transition-state theory on PBEsol predicts that a single Cu adatom at a close-packed step, with Co in every second site of its edge, of Cu(100) (remark: the same calculation in r2SCAN+rVV10 missed its lab check on barriers; the added element's arrangement is assumed) has an intralayer hop rate per path on the terrace, 25 °C of 70 s⁻¹, an intralayer hop rate per path on the terrace, 100 °C of 10000 s⁻¹, an intralayer hop rate per path on the terrace, 250 °C of 2.9e+06 s⁻¹ and an intralayer hop rate per path on the terrace, 400 °C of 6.6e+07 s⁻¹.